{"formula": "reconstructed fluorinated wurtzite ZnO(101̄0) surface bearing F, after adsorption of 1.5 HF molecules per nm²", "case": "1.34 nm² cell", "xc": "r2SCAN+rVV10", "remark": "a rebuilt layer, which a real surface needn't reach; from a provisional projection", "average ICOHP(F–Zn) (added F bound to 3 Zn, one or more of which sit over 0.6 Å above it) [eV]": -1.16, "bond order (ICOBI) averaged over the bonds from added F to its Zn neighbours (3 bonded, one or more over 0.6 Å higher than the F)": 0.13}